First-principles data

An ordered monolayer of the thiol C4H10S (R-SH → RS* + H*, R = butyl, H* on a surface anion) on clean MgO(100) (3.79 molecules per nm², 1 per cell) was studied in BEEF-vdW on rev-vdW-DF2 geometries (remark: not checked against measurements; protons moved, so the layer isn't quite the equation's product), where its monolayer formation energy per molecule from the uncoated substrate and the vapor (negative values favorable) equals -0.56 eV. Within PBEsol, substitutional lead on the indium site in zinc-blende indium(III) arsenide (charge +1) (remark: the host's gap nearly or wholly closes in this functional) is found to have a Pb–As stretching force constant for the 4 nearest As neighbors of 5.0 eV/Å². Within rev-vdW-DF2, the band of the antisymmetric C-H stretch of CH3 bonded to Si (6 modes per cell) at the reacting site before the step O-SiMe3* + [AlMe2(OiPr)]2 → O-Al2Me3(OiPr)2* + SiMe4 (earlier: SiMe3(NMe2) binds at O-H and loses NMe2 as HNMe2) on α-cristobalite SiO2(101) surface with 4.9 single silanol groups per nm² (1.6 nm² cell) (remark: not checked against measurements) is found to have an integrated IR absorption intensity per cell, polarised along the surface normal of 14 km/mol. Within RPBE//rev-vdW-DF2, the reaction SiH2I2* → SiH2I* + I* on Co/Si-terminated CoSi(100) precovered with 13.7 Si per nm² (1.17 nm² cell) is found to have a reverse reaction barrier with respect to separately adsorbed products of 2.05 eV and an apparent activation energy relative to the gas-phase reactant of 0.81 eV. Zn 6-atom cluster on the bare (001) face of tetragonal W2N (β-Mo2N-type) (unreacted with the surface) was studied in RPBE (remark: the same calculation in r2SCAN+rVV10 missed its lab check; the surface is metastable, as it has a lower form), where its energy change on going from the flat-lying to the heaped or upright form equals 0.66 eV. Within PBEsol ΔSCF on r2SCAN geometries, a hydrogen–lanthanum defect pair (H_i–La_Hf) in HZO (Pc, #7) (polar orthorhombic phase, Hf and Zr in alternate (001) planes, charge -2, atom: Hf with 7 O at 2.10 to 2.30 Å and 1 H at 2.15 Å, 2.2 Å from the defect) (remark: such values missed their lab check, which had only other elements; the frozen core may make Hf's shifts 10 to 20% too large) is found to have a Hf 4f binding energy shift with respect to the pristine bulk of -0.29 eV. Within DD-PBE0 on HSE06 geometries, Y on Ge's site in alpha-quartz GeO2 (P3121) (charge 0, spin 1/2, about C1 symmetry, nucleus: Ge with 4 O at 1.73 to 1.74 Å, 4.43 Å from the atom with the most spin) (remark: a lower, rearranged state exists) is found to have a ⁷³Ge NQCC (eQV_zz/h) of 8.34 MHz and a spin-up minus spin-down electron count in the atom's Voronoi cell of 0.000 electrons. A Ga atom (bonded to 4 O; 3.74 Å from the defect) at an O vacancy (charge +2; the missing O was bonded to 2 In and 1 Zn; nearest metals Zn at 2.3 Å, In at 2.3 Å, In at 2.8 Å, In at 3.1 Å and In at 3.2 Å) in In-Ga-Zn oxide (amorphous, 2:1:3 metal atomic ratio) was studied in r2SCAN (remark: such values missed their lab check; a learned potential made the glass), where its quadrupole interaction constant C_Q of the ⁷¹Ga nucleus equals -13.6 MHz and its asymmetry η_Q of the quadrupole coupling tensor equals 0.80. Within PBEsol, the band of the bend of SiH bonded to three Si (2 modes per cell) beside the reacting site before the step Si2H6(g) → SiH3* + SiH3* (at two bonded surface atoms (bare Si and bare Ge)) on Si(110) with adsorbed H covering the rest of the surface (1.3 nm² cell) is found to have an intensity-weighted centroid of the harmonic frequencies of 590 1/cm. An O atom (neighbours Ga at 1.88 Å (which has 4 O), Ga at 1.89 Å (4 O), Zn at 1.99 Å (4 O); 2.38 Å from the defect) at an O vacancy holding one H (charge +1; as H on metal; the missing O was bonded to 2 Ga and 2 Zn; nearest metals Ga at 1.8 Å, Ga at 2.1 Å, Zn at 2.4 Å, Zn at 2.4 Å and Zn at 3.5 Å) in amorphous gallium-zinc oxide (1:1 Ga:Zn) was studied in r2SCAN (remark: not checked against measurements; a learned potential made the glass; without the cell's charged background, about 0.2 eV higher per unit of positive charge; with the core hole its sign may differ), where its initial-state contribution to the O 1s binding energy shift from the average over O atoms in the defect-free film equals 0.42 eV and its change in the atom's initial-state O 1s binding energy on introducing the defect equals 0.62 eV. A gallium–carbon defect pair (Ga_Al–C_Al) in α-aluminum oxide (charge +3, spin 1, about C1 symmetry) was studied in DD-PBE0 on HSE06 geometries, where its total spin-up minus spin-down population of the Al atoms equals -0.04 electrons, its total spin-up minus spin-down population of the C atoms equals 0.00 electrons, its total spin-up minus spin-down population of the Ga atoms equals 0.00 electrons and its total spin-up minus spin-down population of the O atoms equals 2.04 electrons. An oxygen–titanium defect pair (O_i–Ti_Ga) in monoclinic gallium(III) oxide (charge +1, on the Ga site with 6 O at 1.94 to 2.07 Å and the O site with 3 Ga at 1.84 to 1.94 Å, atom: Ti with 7 O at 1.90 to 2.14 Å, part of the defect) was studied in r2SCAN ΔSCF (remark: such values missed their lab check, which had only other elements), where its initial-state contribution to the Ti 2p core-level shift relative to substitutional Ti on the Ga site in charge state +1 equals 0.06 eV.